Computed values

1. ordered Ge₀.₂₅Si₀.₇₅ (space group P4̄m2, #115), magnesium-for-germanium substitution (Mg_{Ge}), an ordered alloy: hybrid DFT (HSE06) Mg–Si nearest-neighbour bond length for charge 0 2.56 Å, Mg dopant offset from the lattice site at q = 0 0.03 Å, Mg–Si nearest-neighbour bond length for charge -1 2.50 Å, Mg dopant offset from the lattice site at q = -1 0.02 Å, Mg–Si nearest-neighbour bond length for charge -2 2.49 Å, Mg dopant offset from the lattice site at q = -2 0.02 Å